Calculated properties

NaAcS2 (space group R-3m), (10-17) surface / r2SCAN+rVV10 / surface energy σ: 0.56 J/m^2
ZrGe2 (space group Cmcm), (021) surface / r2SCAN / surface energy σ: 1.11 J/m^2